Simulation summary

CCSD(T)//ωB97X-D3(BJ) run on the gas-phase dissociative electron attachment e⁻ + OsO2Cl2 → OsO2Cl⁻ + Cl (remark: not checked against measurements; some of this molecule's thresholds have a large triples correction) finished: thermochemical threshold at 0 K = -0.36 eV